Task: estimate the r²SCAN result for Ni6 Pb1 Sb1 (P4/mmm).
Answer: calculated bandgap energy 0.00 eV